First-principles data

crystal, symmetry, method, average distance from Cs to its 12 nearest neighbors [Å], average distance from K to its 12 nearest neighbors [Å]
Cs2KCr3Te6, C2/m, DFT-r2SCAN, 3.950, 3.928